Computed values

* LaMgScSn$_{2}$ in I$\bar{4}$m2: r²SCAN distance between the nearest magnesium and tin atoms 2.90 Å, distance between the nearest scandium and tin atoms 2.90 Å, distance between nearest tin atoms 2.90 Å, distance between the nearest lanthanum and tin atoms 3.56 Å
* CuLa$_{2}$Mg$_{4}$Ni in Amm2: r²SCAN distance between the nearest lanthanum and nickel atoms 2.68 Å, distance between the nearest magnesium and copper atoms 2.75 Å, distance between the nearest magnesium and nickel atoms 2.77 Å, distance between the nearest lanthanum and copper atoms 2.89 Å
* Cl$_{6}$Na$_{2}$NpRb in R3: r²SCAN+U distance between the nearest sodium and chlorine atoms 2.75 Å, distance between the nearest neptunium and chlorine atoms 2.77 Å, distance between the nearest rubidium and chlorine atoms 3.20 Å
* Ge$_{2}$Na$_{3}$NpSe$_{6}$ in C2/m: r²SCAN+rVV10 distance between the nearest germanium and selenium atoms 2.77 Å, distance between the nearest neptunium and selenium atoms 2.80 Å, distance between the nearest sodium and selenium atoms 2.96 Å
* CaLa$_{2}$Si$_{2}$ in P4/mbm: r²SCAN distance between nearest silicon atoms 2.42 Å, distance between the nearest calcium and silicon atoms 3.17 Å, distance between the nearest lanthanum and silicon atoms 3.24 Å
* Ni3Pt2Cu3 in Pmmm: r²SCAN distance between the nearest nickel and platinum atoms 2.57 Å, distance between the nearest nickel and copper atoms 2.58 Å, distance between the nearest platinum and copper atoms 2.58 Å
* SrZnIn3 in Cmcm: r²SCAN distance between the nearest zinc and indium atoms 2.62 Å, distance between the nearest strontium and indium atoms 3.49 Å
* TaVPd14 in P4/mmm: r²SCAN distance between nearest palladium atoms 2.71 Å, distance between the nearest vanadium and palladium atoms 2.71 Å, distance between the nearest tantalum and palladium atoms 2.72 Å
* Ag14AuIn in Amm2: r²SCAN distance between nearest silver atoms 2.88 Å, distance between the nearest gold and indium atoms 2.90 Å
* MnPt$_{5}$Sb in P4/mmm: r²SCAN distance between the nearest platinum and antimony atoms 2.70 Å, distance between the nearest manganese and platinum atoms 2.78 Å, distance between nearest platinum atoms 2.78 Å
* Ra2ZrSnO6 in Fm-3m: r²SCAN distance between the nearest tin and oxygen atoms 2.10 Å, distance between the nearest zirconium and oxygen atoms 2.11 Å, distance between the nearest radium and oxygen atoms 2.98 Å
* Cs$_{2}$Cu$_{3}$KP$_{2}$ in R$\bar{3}$m: r²SCAN+rVV10 distance between the nearest copper and phosphorus atoms 2.22 Å, distance between the nearest cesium and phosphorus atoms 3.50 Å, distance between the nearest potassium and copper atoms 3.79 Å
* AuCu$_{2}$Y$_{6}$ in Immm: r²SCAN distance between nearest copper atoms 2.36 Å, distance between the nearest yttrium and copper atoms 2.78 Å, distance between the nearest yttrium and gold atoms 3.03 Å
* La4RhCu in P21/m: r²SCAN distance between the nearest lanthanum and rhodium atoms 2.81 Å, distance between the nearest lanthanum and copper atoms 2.96 Å
* BiS$_{5}$Sn$_{4}$ in I4: r²SCAN+rVV10 distance between the nearest tin and sulfur atoms 2.71 Å, distance between the nearest bismuth and sulfur atoms 2.84 Å
* MgPdZn in Cmcm: r²SCAN distance between the nearest palladium and zinc atoms 2.65 Å, distance between the nearest magnesium and palladium atoms 2.71 Å